DFT results

At the DFT (PBE) level, the (1 1 1) facet of CdH2 [No. 225] (14.6-Å-thick slab) (remark: doubtful: it includes the strain energy of another functional's geometry) shows a surface energy of -0.24 J/m².
At the PBE+D3(BJ) level, a two-dimensional (2D) nanosheet of epsilon-indium(II) selenide (2 monolayers) shows a mean electron mass of 0.15 electron masses.
According to SevenNet-0 (machine-learned potential), Cs3Mg3Br5Cl4 [No. 2] has a shear modulus (Hill average) of 8.10 GPa, a Young's modulus (Hill average) of 21.05 GPa, a highest zone-centre vibration of the computed cell of 291.1 cm⁻¹, an energy of mixing from CsMgCl3 and CsMgBr3 in the R-3m structure of 0.484 meV/atom, a Poisson's ratio (Hill average) of 0.300 and a longitudinal speed of sound in a polycrystal of 2.823 km/s.
According to PBE+D3(BJ), Hf2TiSnS8 [No. 8] has a volume of 21.1 Å³ per atom.
According to DFT (PBE), Mo6CoAl [No. 200] has a lattice constant a of 4.926 Å, a density of 9.189 g/cm³, a mean distance to the nearest neighbour of 2.529 Å and a mean distance from Co to its 12 nearest neighbours of 2.752 Å.
At the DFT (PBE) level, the (11-20) facet of ordered Cd0.2Hg0.2Zn0.6S [No. 160] (3.9-Å-thick slab) shows a calculated band gap of 2.73 eV.
When Al2O3 (phase not stated) is measured, the band gap is 8.8 eV (direct). At the DFT (PBE) level, Al2O3 [R3m] shows a calculated band gap of 3.98 eV.
According to DFT (r2SCAN), the (1 0 0) facet of thorium diantimonide [No. 129] (8.7-Å-thick slab) has a density of states within about 0.2 eV of the Fermi level of 0.613 states/eV per atom.